* tetragonal V-Ir-Al-In compound V4Ir6AlIn (space group I4/mmm, No. 139): GGA-PBEsol (remark: doubtful: the cell and its end members may not have kept one structure) energy of mixing from V2Ir3Al and V2Ir3In in the P4/mmm structure 30.10 meV/atom